Calculated properties

Calculations on TaOBr3 in P42/mnm with r2SCAN (remark: without LO-TO splitting) yield a highest-frequency Γ mode without LO–TO splitting of 426 cm-1.
Calculations on NaCaMgAlS4 in Pc with r2SCAN (remark: without LO-TO splitting) yield a highest-frequency Γ mode without LO–TO splitting of 464 cm-1.
Calculations on BaPt in Fm-3m with HSE06 (remark: without LO-TO splitting) yield a highest-frequency Γ mode without LO–TO splitting of 69 cm-1.
With r²SCANh, we obtain for HfWO5 in P-1 (remark: without LO-TO splitting) a highest-frequency Γ mode without LO–TO splitting of 973 cm-1.
Calculations on CaMo2O7 in P21 with HSE06 (remark: without LO-TO splitting) yield a highest-frequency Γ mode without LO–TO splitting of 1041 cm-1.
With r2SCAN, we obtain for BaLa4Ti4O15 in P-3 (remark: without LO-TO splitting) a highest-frequency Γ mode without LO–TO splitting of 794 cm-1.
With r²SCANh, we obtain for ilmenite-type ZnTiO3 in R-3 (remark: without LO-TO splitting) a highest-frequency Γ mode without LO–TO splitting of 720 cm-1.
With HSE06, we obtain for Fr2Mg2(SO4)3 in P213 (remark: without LO-TO splitting) a highest-frequency Γ mode without LO–TO splitting of 1236 cm-1.
Calculations on Ba3Be4Si4B4O21 in Pc with r2SCAN (remark: without LO-TO splitting) yield a highest-frequency Γ mode without LO–TO splitting of 1210 cm-1.
With r²SCAN+U, we obtain for La4Ni2HfTiO12 in P-1 (remark: without LO-TO splitting) a highest-frequency Γ mode without LO–TO splitting of 784 cm-1.
Calculations on Li6Mg3CrGe2O12 in Pm with r²SCAN+U (remark: without LO-TO splitting) yield a highest-frequency Γ mode without LO–TO splitting of 789 cm-1.
With r2SCAN, we obtain for MgBe3GeN4 in P3m1 (remark: without LO-TO splitting) a highest-frequency Γ mode without LO–TO splitting of 948 cm-1.